Computed values

adsorbate-free Ge(100) with buckled Ge-Ge dimers in a p(2×2) arrangement, surface Ge atom (bonded to 3 Ge, and to N of the adsorbate; 0.6 Å below the adsorbate-free surface's top heavy atom) beside the adsorbed product of the step Hf(NMe2)3* → Hf(NMe2)2* + NMe2* (earlier: Hf(NMe2)4 dissociates at its bond to NMe2), coverage 0.78 per nm²
functional: r²SCAN on r²SCAN+rVV10 geometries
remark: the product may have lower forms
ground-state q_Bader(Ge): 0.17 e
Q_Bader of Ge (final state, incl. core-hole charge): -0.05 e

ditantalum nitride (Ta₂N) (P3̄1m, trigonal), Ge_Ta center
functional: r2SCAN
net Bader charge of germanium: -0.21 e
Ge site moment, m(Ge): 0 μB
trace of the relaxation volume tensor: 1.2 Å^3
nearest Ge–N separation: 2.25 Å
nearest Ge–Ta separation: 2.77 Å

RhSi (Pnma), added Ge atom, having taken the site of one Si, which it pushed off
functional: r2SCAN
net Bader charge of germanium: 0.27 e
Ge site moment, m(Ge): 0 μB
trace of the relaxation volume tensor: 17.9 Å^3
nearest Ge–Si separation: 2.39 Å
nearest Ge–Rh separation: 2.40 Å

Al₃Ru₂ (I4/mmm, tetragonal), vacancy-assisted germanium migration, starting from Ge on Ru's site and a vacancy of Ru, whose lowest pair has Ge moved to Al's site
functional: r2SCAN
net Bader charge of the Ge atom in the transition state: 0.01 e
local magnetic moment on Ge in the transition state: 0 μB
transition-state relaxation volume: 8.7 Å^3
nearest germanium-ruthenium distance at the transition state: 2.39 Å
nearest germanium-aluminum distance at the transition state: 2.65 Å

single interstitial Ge atom in a-TaC, relaxed from the largest voids, mean over sites
functional: r2SCAN
remark: a learned potential made the glass
Q_B(Ge), relaxed site: -0.05 e
V_Bader(Ge) at the energy minimum: 16.0 Å^3
local moment on the Ge atom at its resting site: 0 μB
distance from Ge to its nearest neighbor at rest: 2.08 Å